- gaseous InMe(iPr), name: isopropyl(methyl)indium: binary-encounter-Bethe (BEB) theory on G0W0 levels//ωB97X-D3(BJ) (remark: this method missed its lab check) σ$_{max}$ (total electron-impact ionization) 17.6 Å²
- gaseous AlHCl2, name: dichlorohydridoaluminium: binary-encounter-Bethe (BEB) theory on G0W0 levels//ωB97X-D3(BJ) (remark: this method missed its lab check) σ$_{max}$ (total electron-impact ionization) 9.88 Å²
- gaseous VOF2, name: difluorooxovanadium: binary-encounter-Bethe (BEB) theory on G0W0 levels//ωB97X-D3(BJ) (remark: not checked against measurements) σ$_{max}$ (total electron-impact ionization) 7.11 Å², peak position of the electron-impact ionization cross section 110 eV
- gaseous WF2Cl2, name: dichlorodifluorotungsten: binary-encounter-Bethe (BEB) theory on G0W0 levels//ωB97X-D3(BJ) (remark: not checked against measurements) σ$_{max}$ (total electron-impact ionization) 13.6 Å², peak position of the electron-impact ionization cross section 81 eV
- gaseous Zn(iPr), name: isopropylzinc: binary-encounter-Bethe (BEB) theory on Hartree-Fock orbitals with an ωB97M-V threshold (remark: this method missed its lab check) σ$_{max}$ (total electron-impact ionization) 11.6 Å²
- gaseous InH2(NH2), name: amidodihydridoindium: binary-encounter-Bethe (BEB) theory on G0W0 levels//ωB97X-D3(BJ) (remark: this method missed its lab check) σ$_{max}$ (total electron-impact ionization) 8.22 Å²
- gaseous AlF2Br, name: bromodifluoroaluminium: binary-encounter-Bethe (BEB) theory on G0W0 levels//ωB97X-D3(BJ) (remark: this method missed its lab check) σ$_{max}$ (total electron-impact ionization) 8.28 Å²
- gaseous Cu(nacnac)(OH2), name: aqua(N,N'-dimethyl-2,4-pentanediiminato)copper: binary-encounter-Bethe (BEB) theory on Hartree-Fock orbitals with an ωB97M-V threshold (remark: not checked against measurements) σ$_{max}$ (total electron-impact ionization) 26.6 Å², peak position of the electron-impact ionization cross section 84 eV
- gaseous FeCpMe(CO)2, name: dicarbonyl(cyclopentadienyl)(methyl)iron: binary-encounter-Bethe (BEB) theory on G0W0 levels//ωB97X-D3(BJ) (remark: not checked against measurements) σ$_{max}$ (total electron-impact ionization) 24.8 Å², peak position of the electron-impact ionization cross section 85 eV
- gaseous ZrMeCl3, name: trichloro(methyl)zirconium: binary-encounter-Bethe (BEB) theory on G0W0 levels//ωB97X-D3(BJ) (remark: not checked against measurements) σ$_{max}$ (total electron-impact ionization) 17.6 Å², peak position of the electron-impact ionization cross section 70 eV
- gaseous BHF, name: fluorohydridoboron: binary-encounter-Bethe (BEB) theory on G0W0 levels//ωB97X-D3(BJ) (remark: this method missed its lab check) σ$_{max}$ (total electron-impact ionization) 3.38 Å²
- gaseous NBr3, name: nitrogen tribromide: binary-encounter-Bethe (BEB) theory on G0W0 levels//ωB97X-D3(BJ) (remark: this method missed its lab check) σ$_{max}$ (total electron-impact ionization) 14.5 Å²